First-principles data

crystal & symmetry & system & method & donor level below the conduction-band bottom, by DD-RSH-CAM [eV] & defect's deepest level by DD-RSH-CAM, from the nearer band edge [eV] \\
\hline
calcium indate (CaIn₂O₄) & Fd3̄m & interstitial H atom & a hydrogen-like model (on r2SCAN's band mass) & 0.05 & 0.05 \\